According to PBEsol+D3, Ga3As2N in Cmc21 (remark: doubtful: it includes the strain energy of another functional's geometry) has a formation energy referenced to the P63mc phases of GaN and GaAs of 88.72 meV/atom.